At the PET-OMAD-S (machine-learned potential) level, NaCl-type HgS (remark: doubtful: it includes the strain energy of another functional's geometry) shows a ΔE relative to P3221 of 113.7 meV/atom.